Calculated properties

Q: What does DFT-r2SCAN give for orthorhombic CrW5V6 (No. 71)?
A: The resistivity times mean free path along worst axis is 13.8 ×10⁻¹⁶ Ω m².

Task: estimate the r²SCAN+rVV10 result for rhombohedral Sn3Y8GeTe4 (No. 166).
Answer: resistivity times mean free path along worst axis 111 ×10⁻¹⁶ Ω m²

Q: What does DFT-r2SCAN give for anyuiite (Pb2Au)?
A: The resistivity times mean free path along worst axis is 16.9 ×10⁻¹⁶ Ω m².

Q: What does DFT-r2SCAN give for TiAgAl (Cmcm)?
A: The resistivity times mean free path along worst axis is 51.0 ×10⁻¹⁶ Ω m².

Q: What does DFT-r2SCAN give for BaIr2Ga2B (P4/mmm)?
A: The resistivity times mean free path along worst axis is 20.8 ×10⁻¹⁶ Ω m².

Q: What does DFT-r2SCAN give for orthorhombic Zn4La3Si4 (No. 71)?
A: The resistivity times mean free path along worst axis is 34.2 ×10⁻¹⁶ Ω m².

Task: estimate the DFT-r2SCAN result for TiNiH3 (Cmcm).
Answer: resistivity times mean free path along worst axis 14.7 ×10⁻¹⁶ Ω m²

Q: What does DFT-r2SCAN give for orthorhombic Ga8Ag3Sr3 (No. 71)?
A: The resistivity times mean free path along worst axis is 25.3 ×10⁻¹⁶ Ω m².

Q: What does DFT-r2SCAN give for hexagonal Sn3La5N (No. 193)?
A: The resistivity times mean free path along worst axis is 216 ×10⁻¹⁶ Ω m².

Q: What does DFT-r2SCAN give for ScRu2RhC (P4/mmm)?
A: The resistivity times mean free path along worst axis is 18.3 ×10⁻¹⁶ Ω m².

Task: estimate the DFT-r2SCAN result for orthorhombic Ga2CoCa (No. 63).
Answer: resistivity times mean free path along worst axis 37.6 ×10⁻¹⁶ Ω m²

Q: What does DFT-r2SCAN give for rhombohedral Pd3Mg2Sb2 (No. 160)?
A: The resistivity times mean free path along worst axis is 14.0 ×10⁻¹⁶ Ω m².

Task: estimate the DFT-r2SCAN result for monoclinic Al2Zn4Ag3 (No. 12).
Answer: resistivity times mean free path along worst axis 14.6 ×10⁻¹⁶ Ω m²

Q: What does DFT-r2SCAN give for orthorhombic CoSc3C4 (No. 71)?
A: The resistivity times mean free path along worst axis is 74.1 ×10⁻¹⁶ Ω m².

Q: What does DFT-r2SCAN give for monoclinic Zn6Rh2Mn (No. 12)?
A: The resistivity times mean free path along worst axis is 24.7 ×10⁻¹⁶ Ω m².

Task: estimate the DFT-r2SCAN result for tetragonal Sn2Zr3Hf (No. 115).
Answer: resistivity times mean free path along worst axis 52.5 ×10⁻¹⁶ Ω m²